Simulation summary

With HSE06, we obtain for orthorhombic Ir$_8$Ag$_5$Rh in Amm2, #38 (remark: doubtful: it includes the strain energy of another functional's geometry) an Ir$_4$Rh$_3$–Ir$_4$Ag$_3$ mixing energy (I4/mmm endmembers as reference) of 81.33 meV/atom.